orthorhombic GdAlO3 (gadolinium aluminate) (space group Imma, no. 74), neutral aluminum vacancy, calculated in a cell of 40 atoms | PBEsol | mean outward NN displacement Δr around the defect: 0.101 Å | largest atomic shift in the host crystal: 0.196 Å
Ca2Ir3ZnGa4 (space group P-4m2), neutral Ir-on-Ca antisite, 30-atom cell | PBEsol | mean outward NN displacement Δr around the defect: -0.031 Å | largest atomic shift in the host crystal: 0.189 Å